DFT results

DFT-LDA predicts that CrFePtAu [Pmm2, no. 25] (remark: doubtful: it includes the strain energy of another functional's geometry) has a formation energy from the elements of 0.0 eV atom⁻¹.

GGA-PBEsol gives ScCN [C2/m, no. 12] a formation energy from the elements of -0.6 eV atom⁻¹.

GGA-PBEsol predicts that YScO3 [Pnma] (remark: doubtful: it includes the strain energy of another functional's geometry) has a formation energy from the elements of -3.6 eV atom⁻¹.

SevenNet-l3i5 (machine-learned potential) predicts that Cu₂CdZrSe₄ [I4̄2m, no. 121] has a formation energy from the elements of -0.6 eV atom⁻¹.

MACE-MPA-0 (machine-learned potential) gives Cd₆ZnS₇ [I4̄m2, no. 119] a formation energy from the elements of -0.7 eV atom⁻¹.

DFT-LDA gives La₂Si₃O₉ [P6₃/m, no. 176] a formation energy from the elements of -3.5 eV atom⁻¹.

PET-OMat-S (machine-learned potential) predicts that MnFePdNi5 [Pmm2] has a formation energy from the elements of -0.1 eV atom⁻¹.

PBE+D3(BJ) gives W₄Se₇Te [Cm, no. 8] a formation energy from the elements of -0.5 eV atom⁻¹.

DFT-LDA predicts that SnBi₂Te₄ [I4̄m2, no. 119] (remark: doubtful: it includes the strain energy of another functional's geometry) has a formation energy from the elements of -0.1 eV atom⁻¹. In experiments on SnBi2Te4 (R-3m), the formation enthalpy is -170.5 kJ/mol (298 K, EMF).

GGA-PBEsol predicts that YSc₂InN₄ [Cmme, no. 67] has a formation energy from the elements of -1.4 eV atom⁻¹.

optB88-vdW predicts that Ge₄S₅Te₃ [Pm, no. 6] (remark: doubtful: it includes the strain energy of another functional's geometry) has a formation energy from the elements of -0.2 eV atom⁻¹.

MACE-MPA-0 (machine-learned potential) predicts that Ba₂CaAs₂ [Cmc2₁, no. 36] has a formation energy from the elements of -1.1 eV atom⁻¹.

GGA-PBEsol gives DyFeCo₄ [P6̄m2, no. 187] a formation energy from the elements of -0.1 eV atom⁻¹.

GGA-PBEsol predicts that TiNbAlC [P6₃mc, no. 186] (remark: doubtful: it includes the strain energy of another functional's geometry) has a formation energy from the elements of -0.7 eV atom⁻¹.

GGA-PBEsol predicts that LaTiGa₄ [P6/mmm, no. 191] has a formation energy from the elements of -0.5 eV atom⁻¹.

r²SCAN predicts that Ta₆AlSiC₄ [P6̄m2, no. 187] (remark: doubtful: it includes the strain energy of another functional's geometry) has a formation energy from the elements of -0.6 eV atom⁻¹.